Calculations on tetragonal CsRb [P4/mmm] (biaxially strained by -3.6% in the (001) plane) with optB86b-vdW (remark: doubtful) yield an elastic strain energy of 0.853 meV atom⁻¹. With vdW-DF-C09, we obtain for columbite titanium dioxide (uniaxial strain ε = -0.5% along [001]) an elastic strain energy of 0.231 meV atom⁻¹ and a σ (uniaxial, tension positive) of -1.276 GPa. Calculations on monoclinic PtPd$_{2}$NiSi$_{4}$ [Pm] (uniaxial strain ε = +3% along [010]) with PET-OMAD-S (machine-learned potential) yield an elastic strain energy of 3.443 meV atom⁻¹ and a σ (uniaxial, tension positive) of 2.701 GPa. Calculations on a two-dimensional structure of HfSn$_{2}$S$_{5}$Se (biaxial in-plane strain ε = -2.4%) with PET-OMat-S (machine-learned potential) yield an elastic strain energy of 12.22 meV atom⁻¹ and an average in-plane stress (tensile positive) of -2.176 N/m. With PBEsol, we obtain for BaSrTi2O6 [Amm2] (-1.2% biaxial strain in the (001) plane) an elastic strain energy of 4.150 meV atom⁻¹ and an average in-plane stress (tensile positive) of -4.632 GPa. Calculations on trigonal LuInGa$_{2}$O$_{6}$ [P-3m1] (biaxially strained by -2% in the (0001) plane) with PBE+D3 yield an elastic strain energy of 8.229 meV atom⁻¹ and an average in-plane stress (tensile positive) of -5.657 GPa. Calculations on monoclinic SnSi$_{2}$O$_{6}$ [C2] (+2.4% (010) biaxial strain, out-of-plane dimension fixed) with MACE-MPA-0 (machine-learned potential) yield an elastic strain energy of 4.921 meV atom⁻¹ and an average in-plane stress (tensile positive) of 2.123 GPa. Calculations on orthorhombic Cd$_{3}$SeTe$_{2}$ [C222] (biaxially strained by -4.5% in the (100) plane) with r2SCAN (remark: doubtful) yield an elastic strain energy of 28.91 meV atom⁻¹. With PET-MAD-S 1.6 (machine-learned potential), we obtain for orthorhombic MgNi$_{2}$P [Pnma] (uniaxial strain ε = +1% along [001]) an elastic strain energy of 0.402 meV atom⁻¹ and a σ (uniaxial, tension positive) of 1.037 GPa. Calculations on trigonal PdMnSbBi [P3m1] (+1.5% (0001) biaxial strain, out-of-plane dimension fixed) with PET-OMat-S (machine-learned potential) yield an elastic strain energy of 4.218 meV atom⁻¹ and an average in-plane stress (tensile positive) of 1.926 GPa. With GFN1-xTB (tight binding), we obtain for rhombohedral molybdenum disulfide (uniaxial strain ε = +2.4% along [11-20]) (remark: doubtful: it relaxed to a cell whose proportions differ from the given one's by over 8%) an elastic strain energy of 4.088 meV atom⁻¹ and a σ (uniaxial, tension positive) of 2.991 GPa. Calculations on tetragonal W$_{2}$GeSi$_{3}$ [I4$_{1}$md] (+2% strain along [001], no Poisson relaxation) with MACE-MPA-0 (machine-learned potential) yield an elastic strain energy of 9.037 meV atom⁻¹ and a σ (uniaxial, tension positive) of 9.998 GPa. Calculations on orthorhombic Sn$_{2}$S$_{3}$Se [Ima2] (biaxially strained by +1% in the (001) plane) with PET-OMat-S (machine-learned potential) yield an elastic strain energy of 1.190 meV atom⁻¹ and an average in-plane stress (tensile positive) of 0.748 GPa. Calculations on tetragonal Cs$_{2}$ZrF$_{4}$Br$_{2}$ [P4/mmm] (+2% strain along [001], no Poisson relaxation) with PBE yield an elastic strain energy of 0.472 meV atom⁻¹ and a σ (uniaxial, tension positive) of 0.268 GPa. With MACE-MPA-0 (machine-learned potential), we obtain for trigonal HgZnSSe [P3m1] (-3.6% (10-10) biaxial strain, out-of-plane dimension fixed) an elastic strain energy of 27.76 meV atom⁻¹ and an average in-plane stress (tensile positive) of -5.150 GPa. Calculations on monoclinic Co$_{9}$Ag$_{2}$Cu [Pm] (sheared by +4.5% between the [100] and [010] axes) with EAM (force field) yield an elastic strain energy of 4.466 meV atom⁻¹ and a tangential stress of 2.566 GPa. Calculations on orthorhombic HfZr$_{2}$TiN$_{4}$ [Pmm2] (biaxially strained by +2% in the (001) plane) with PET-MAD-S 1.6 (machine-learned potential) yield an elastic strain energy of 15.49 meV atom⁻¹ and an average in-plane stress (tensile positive) of 10.64 GPa. With MACE-MPA-0+D3(BJ) (machine-learned potential), we obtain for Zn2SnGeO6 [R3] (+3% uniaxial strain along [0001]) an elastic strain energy of 6.319 meV atom⁻¹ and a σ (uniaxial, tension positive) of 6.452 GPa. Calculations on NbWTi2O8 [Pm, no. 6] (biaxially strained by +3.6% in the (100) plane) with PET-OMat-S (machine-learned potential) yield an elastic strain energy of 20.22 meV atom⁻¹ and an average in-plane stress (tensile positive) of 7.776 GPa. With PBE, we obtain for monoclinic Hg$_{2}$Zn$_{2}$SeTe$_{3}$ [Pm] (+2% (001) biaxial strain, out-of-plane dimension fixed) an elastic strain energy of 6.189 meV atom⁻¹ and an average in-plane stress (tensile positive) of 1.713 GPa. Calculations on tetragonal NiAuMg$_{2}$ [P4/mmm] (+1% (110) biaxial strain, out-of-plane dimension fixed) with PET-OMAD-S (machine-learned potential) (remark: doubtful: it relaxed to a cell whose proportions differ from the given one's by over 8%) yield an elastic strain energy of 1.843 meV atom⁻¹ and an average in-plane stress (tensile positive) of 1.869 GPa. With r2SCAN+rVV10, we obtain for trigonal AlGaN$_{2}$ [P3m1] (-3% (11-20) biaxial strain, out-of-plane dimension fixed) an elastic strain energy of 31.91 meV atom⁻¹ and an average in-plane stress (tensile positive) of -16.59 GPa. Calculations on tetragonal Pb$_{5}$STe$_{4}$ [I4/mmm] (sheared by +1.12% between the [001] and [100] axes) with PET-MAD-S 1.6 (machine-learned potential) yield an elastic strain energy of 0.106 meV atom⁻¹ and a tangential stress of 0.099 GPa. Calculations on Al2PAs [P-4m2] (-1.2% biaxial strain in the (001) plane) with GFN1-xTB (tight binding) yield an elastic strain energy of 1.875 meV atom⁻¹ and an average in-plane stress (tensile positive) of -1.187 GPa. With RPBE, we obtain for ceria (CeO$_{2}$) (sheared by +1.5% between the [110] and [001] axes) an elastic strain energy of 0.426 meV atom⁻¹ and a tangential stress of 0.614 GPa. With PBEsol, we obtain for CoAg [P-6m2] (-3% biaxial strain in the (11-20) plane, other dimensions held) (remark: doubtful) an elastic strain energy of 30.05 meV atom⁻¹. Calculations on β-GaS [P63/mmc] (-1% biaxial strain in the (0001) plane) with MACE-MPA-0+D3(BJ) (machine-learned potential) yield an elastic strain energy of 2.067 meV atom⁻¹ and an average in-plane stress (tensile positive) of -1.552 GPa. With PET-OMat-S (machine-learned potential), we obtain for tetragonal Fe$_{5}$B$_{2}$Si [I4/mcm] (-2.4% (001) biaxial strain, out-of-plane dimension fixed) an elastic strain energy of 17.63 meV atom⁻¹ and an average in-plane stress (tensile positive) of -12.75 GPa. With r2SCAN, we obtain for hexagonal CeYCo$_{6}$B$_{4}$ [P6/mmm] (biaxially strained by +1.5% in the (0001) plane) (remark: doubtful) an elastic strain energy of 5.216 meV atom⁻¹. Calculations on trigonal calcium nitride hydride [P-3m1] (-3% strain along [0001], no Poisson relaxation) with PET-OMat-S+D3(BJ) (machine-learned potential) yield an elastic strain energy of 4.996 meV atom⁻¹ and a σ (uniaxial, tension positive) of -3.497 GPa. Calculations on monoclinic AgCu$_{4}$Al$_{5}$ [C2/m] (uniaxial strain ε = +1.2% along [010]) with PET-OMat-S (machine-learned potential) yield an elastic strain energy of 0.851 meV atom⁻¹ and a σ (uniaxial, tension positive) of 1.554 GPa. Calculations on trigonal Ti$_{2}$TaW$_{3}$ [P3m1] (biaxially strained by +1.6% in the (0001) plane) with EAM (force field) yield an elastic strain energy of 9.853 meV atom⁻¹ and an average in-plane stress (tensile positive) of 5.758 GPa.